Formula; Space group; Case; Functional; max. long-lived d moment (PM state) [μ_B]; Largest unscreened (instantaneous) d-shell local moment [μ_B]; QP mass enhancement
ZnV4C2As; P-6m2, #187; ε_[11-20] = -0.75%, uniaxial; PBEsol+DMFT; 0.157; 1.811; 1.217